Q: What does DFT-HSE06 give for an O atom (bonded to 1 H at 0.96 Å and 2 Al at 1.82 to 1.98 Å; bonded to the added H; 3.2 Å into the amorphous Al2O3 from the interface at the Si face (0001) of 4H-SiC) at interstitial H (charge +1; 4.0 Å into the amorphous Al2O3 from the interface at the Si face (0001) of 4H-SiC) in a stack of Al₂O₃ layer on the 4H-SiC(0001) surface (remark: one small model of the interface)?
A: The intrinsic-atomic-orbital (IAO) charge of O (ground state) is -0.74 e.